With ωB97M-V/SMD//B3LYP-D4, we obtain for Si-Si scission by H2O(l) (Si model cluster: Si(OH)3-SiH2OH) (+3 explicit H2O, pure H2O, associative) (remark: this method missed its lab check) a contribution of the gas-phase electronic energy to Δ‡G at T = 25 °C of 34.9 kJ mol⁻¹, a continuum solvation contribution to ΔG‡ at 25 °C of 11.0 kJ mol⁻¹, a ZPE contribution to ΔG‡ at 25 °C of 10.8 kJ mol⁻¹, a thermal contribution to the activation enthalpy (excluding zero-point energy) at 25 °C of -5.8 kJ mol⁻¹ and an entropic barrier −TΔS‡ at 25 °C of 55.8 kJ mol⁻¹.

Calculations on aluminum- and silicon-doped Pca2_1 Hf0.5Zr0.5O2 with the two dopants on 12.5% and 6.25% of the cation sites respectively and 3.12% of the O sites vacant for charge compensation (stress-free, one Hf13Zr13Al4Si2O62 SQS, monodomain, 1 = long axis, 3 = polarization direction with fluorite as the nonpolar reference) with r2SCAN (remark: not checked against measurements; the polar phase is strongly distorted; functionals disagree widely) yield a piezoelectric stress coefficient e33 of -1.10 C/m2.

Calculations on a Zn atom (bonded to 5 O at 1.95 to 2.32 Å) in amorphous 1:3:2 indium-gallium-zinc oxide (quenched sample no. 4, free of defects) with r2SCAN (remark: such values missed their lab check; a learned potential made the glass) yield a ⁶⁷Zn NMR quadrupolar coupling parameter C_Q of 21.9 MHz and an EFG asymmetry parameter η of 0.69.

With ωB97X-D3(BJ), we obtain for gaseous BH2F (name: fluoroborane) a harmonic vibrational wavenumber (mode 1 of 6, in increasing order) of 1018 cm-1, a harmonic vibrational wavenumber (mode 2 of 6, in increasing order) of 1085 cm-1, a harmonic vibrational wavenumber (mode 3 of 6, in increasing order) of 1179 cm-1, a harmonic vibrational wavenumber (mode 4 of 6, in increasing order) of 1357 cm-1, a harmonic vibrational wavenumber (mode 5 of 6, in increasing order) of 2587 cm-1 and a harmonic vibrational wavenumber (mode 6 of 6, in increasing order) of 2690 cm-1.

Calculations on the reaction Rh(acac)(CO)2* → Rh(acac)(CO)* + CO* on Rh(111) precovered with 10.2 Si per nm² (1.57 nm² cell, acac: acetylacetonate) with harmonic transition-state theory on optB88-vdW//rev-vdW-DF2 (remark: the same calculation in rev-vdW-DF2 missed its lab check on clean surfaces' barriers; may be too fast, as any rise to the separated fragments isn't counted) yield a log10 of the rate constant of the forward reaction in s⁻¹ at 200 °C of 4.9, a log10 of the rate constant of the forward reaction in s⁻¹ at 300 °C of 6.3, a log10 of the rate constant of the forward reaction in s⁻¹ at 400 °C of 7.4 and a log10 of the probability of reaction per surface impingement from the gas at 300 °C of 0.0.

Calculations on the loss of one H atom from adsorbed CH2CHCH2 to the Al/Rh-terminated RhAl(110) surface, leaving CH2CHCH* and H* with harmonic transition-state theory on RPBE//rev-vdW-DF2 yield a log10 of the rate constant of the forward reaction in s⁻¹ at 200 °C of 1.8, a log10 of the rate constant of the forward reaction in s⁻¹ at 300 °C of 3.7, a log10 of the rate constant of the forward reaction in s⁻¹ at 400 °C of 5.1 and a log10 of the reverse reaction rate per site in s⁻¹ at unit coverages and 300 °C of 8.4.

With HSE06-D3(BJ)//r2SCAN+rVV10, we obtain for the ligand transfer F* + SiCl4 → Cl* + SiFCl3, which hands Cl to a top Al atom (originally bonded to 5 F) on (01-12) surface of α-AlF3 at its pentacoordinate site (surface area of 1.92 nm² per cell) (remark: r2SCAN+rVV10 missed its lab check on barriers; the ligand ends on another atom; this method's largest rise lies between other states) an overall activation barrier including product desorption (maximum energy increase from any state to a subsequent one) of 0.46 eV.

Calculations on AlI2* -> AlI* + I* on γ-TiAl(110) with Al termination with harmonic transition-state theory on rev-vdW-DF2 (remark: this method missed its lab check on barriers) yield a log10 of the rate constant of the forward reaction in s⁻¹ at 200 °C of 10.1, a log10 of the rate constant of the forward reaction in s⁻¹ at 300 °C of 10.5, a log10 of the rate constant of the forward reaction in s⁻¹ at 400 °C of 10.8 and a log10 of the reverse reaction rate per site in s⁻¹ at unit coverages and 300 °C of 11.8.

Calculations on one F atom captured by the Al monovacancy in cubic AlSc (Pm-3m) (F adjacent to 1 Al and 4 Sc) with PBEsol on rescaled r2SCAN geometries (remark: not checked against measurements) yield a ZPE-uncorrected E_bind(F_i–vacancy) with attraction taken as positive of 1.28 eV and a F–vacancy binding energy (relative to interstitial F, positive for attraction, with r2SCAN ZPE correction) of 1.27 eV.

With harmonic transition-state theory on optB88-vdW//rev-vdW-DF2, we obtain for the reaction Ir(EtCp)(chd)* → Ir(cyclo[C(CHCH3)CHCHCHCH])(chd)* + H* on Ir(111) precovered with 1.2 (EtCp) per nm² (1.61 nm² cell, chd: 1,3-cyclohexadiene) (remark: the same calculation in rev-vdW-DF2 missed its lab check on clean surfaces' barriers; any barrier to entering the layer is left out; may be too fast, as any rise to the separated fragments isn't counted) a log10 of the reactive uptake coefficient at 300 °C, excluding site blocking by the layer of -1.2.

With PBEsol, we obtain for polar orthorhombic ZrO2 (space group 29) with a cation-site Si fraction of 6.25% (in-plane lattice fixed to the polar phase's (001) plane at -3% biaxial strain, most stable orientation of this phase, one Zr30Si2O64 special quasirandom structure) (remark: not checked against measurements) a minimum pseudocubic lattice parameter of 4.887 Å, a pseudocubic lattice parameter bpc, with apc ≤ bpc ≤ cpc of 5.131 Å and a longest cell edge in the pseudocubic setting of 5.338 Å.

With r2SCAN, we obtain for an In atom (bonded to 6 O at 2.12 to 2.35 Å) in amorphous 2:2:1 indium-gallium-zinc oxide (quenched sample no. 3, free of defects) (remark: such values missed their lab check, which had only other elements; a learned potential made the glass) a ¹¹⁵In nuclear quadrupole coupling constant (C_Q) of -166 MHz and an EFG asymmetry parameter η of 0.58.